First-principles data

NaAgAs (P63/mmc); PET-MAD-S 1.6 (machine-learned potential); minimum optical phonon frequency ω_min at the Γ point (imaginary modes negative): -59.18 1/cm